crystal & case & method & Si–Br distance (bond formed in the reaction) [angstrom] & Si–Br Mayer BO (bond made in the reaction) \\
\hline
the reactant complex of the gas-phase ligand exchange ScBr3 + SiCl(CH3)3 → ScBr2Cl + SiBr(CH3)3 & singlet & ωB97X-D3(BJ) & 4.13 & 0.00 \\
intermediate minimum on the potential energy surface for the gas-phase ligand exchange ScBr3 + SiH2Cl2 → ScHBr2 + SiHBrCl2 & S = 0, new bonds formed and old bonds not yet broken & ωB97X-D3(BJ) & 2.37 & 0.81 \\